{"compound": "rhombohedral ScInN2", "space_group": "R-3m", "method": "HSE", "calculated lowest direct bandgap [eV]": 2.665}
{"compound": "triclinic GaB4As3PSb", "space_group": "P1", "method": "r²SCAN", "heat of formation [eV per atom]": -0.07}
{"compound": "monoclinic ScAl3N4", "space_group": "Pm", "system": "(100)-plane biaxial strain: +1%", "method": "GGA-PBEsol", "atomic volume [Å^3/atom]": 11.4}
{"compound": "tetragonal K2CdSnS4", "space_group": "I-4", "method": "r²SCAN", "mean high-frequency relative permittivity": 4.188, "orientationally averaged refractive index in the long-wavelength limit": 2.046, "optical birefringence (extraordinary minus ordinary)": -0.091}
{"compound": "Na2Fe2OSe2", "space_group": "I4/mmm", "method": "CHGNet 0.3.0 (machine-learned potential)", "atomic volume [Å^3/atom]": 18.3}
{"compound": "hexagonal Au2Cu3In", "space_group": "P-62m", "method": "PET-MAD-S 1.6 (machine-learned potential)", "remark": "without LO-TO splitting", "highest Γ-point phonon frequency [cm⁻¹]": 205}
{"compound": "cubic AlIn3P4", "space_group": "Pm-3m", "method": "r²SCAN", "heat of formation [eV per atom]": -0.12}
{"compound": "rhombohedral CdHgZn2S4", "space_group": "R3m", "method": "HSE", "atomic volume [Å^3/atom]": 22.7}
{"compound": "tetragonal Cs2MgBr4", "space_group": "I4/mmm", "method": "vdW-DF-C09", "remark": "doubtful", "harmonic average of the effective mass of holes over crystal directions [m₀]": 1.494}
{"compound": "MgPd2Ga", "space_group": "Fm-3m", "method": "PET-OMAD-S (machine-learned potential)", "remark": "without LO-TO splitting", "highest Γ-point phonon frequency [cm⁻¹]": 288}
{"compound": "cubic AlHfPtPd", "space_group": "F-43m", "method": "SevenNet-l3i5 (machine-learned potential)", "lowest optical phonon frequency at Γ (imaginary shown as negative) [cm⁻¹]": 20.37}
{"compound": "Rb2Cs2ThO4", "space_group": "C2/m", "method": "GGA-PBEsol", "static εr": 11.3}
{"compound": "monoclinic MgSiSb2", "space_group": "Cm", "method": "LDA", "heat of formation [eV per atom]": 0.03}
{"compound": "orthorhombic InGaAl2N4", "space_group": "Pmm2", "method": "GAM", "lowest optical phonon frequency at Γ (imaginary shown as negative) [cm⁻¹]": 124.4, "mean high-frequency relative permittivity": 5.557, "orientationally averaged refractive index in the long-wavelength limit": 2.357}
{"compound": "MgHgSn2P4", "space_group": "I-4", "method": "MACE-MPA-0 (machine-learned potential)", "bulk modulus [GPa]": 66}
{"compound": "tetragonal ZnCd4S4Te", "space_group": "I-4", "method": "rSCAN", "calculated electronic band gap [eV]": 1.47}